Simulation summary

| formula | symmetry | system | method | nearest-neighbor As-B distance (charge state +1) [Å] | distance of the As atom from the lattice site, charge +1 [Å] | nearest-neighbor As-B distance (charge state -1) [Å] | distance of the As atom from the lattice site, charge -1 [Å] |
|---|---|---|---|---|---|---|---|
| monoclinic B4C | Cm, no. 8 | arsenic on the carbon site, site 2a, first coordination shell 6 × B, average site–B distance 1.74 Å | DD-RSH-CAM | 1.87 | 0.18 | 1.91 | 0.29 |